First-principles data

2H-WS2 (P63/mmc, #194), niobium on the tungsten site (NbW), 2H polytype, at the measured lattice, charge -1, atom: W with 6 S at 2.40 Å, 3.2 Å from the defect by r2SCAN ΔSCF (remark: such values missed their lab check, which had only other elements) => core-level W 4f binding-energy shift (relative to the perfect crystal) -0.52 eV, initial-state part of the W 4f shift (relative to the perfect crystal) -0.52 eV, final-state (screening) part of the W 4f shift (relative to the perfect crystal) 0.00 eV